First-principles data

## Ti2HfSnS8 (P-1)
r²SCAN+D3(BJ) results
mass density: 4.282 g/cm³
average nearest-neighbour interatomic distance: 2.461 Å
a: 6.791 Å
lattice parameter b: 6.803 Å
lattice parameter c: 7.065 Å
mean Sn–neighbor distance (6 nearest neighbors): 2.544 Å

## WReNb₂Se₈ (Cm)
HSE06+D3(BJ) results
calculated bandgap energy: 0.0 eV